First-principles data

Mo4Pd3Pt (space group Fmm2); DFT (r2SCAN); cell volume per atom: 15 Å^3/atom
Al₂NP (space group Cm); optB88-vdW; me*: 0.29 m0